DFT results

r2SCAN+rVV10 run on clean Si(100)-p(2×2) with buckled dimers, surface Si atom (bonded to 3 Si, and to Cl of the adsorbate; 0.4 Å below the adsorbate-free surface's top heavy atom; one of 2 alike) beside intact adsorbed GaCl3, 0.85 nm⁻² coverage (remark: partly dissociated, with a bond stretched by over 18%; at best metastable, as a reacted form is lower) finished: min. Si-Si bond distance = 2.34 Å, d_max(Si–Si) = 2.49 Å, interatomic distance of the Si-Cl bond (substrate to adsorbate) = 2.27 Å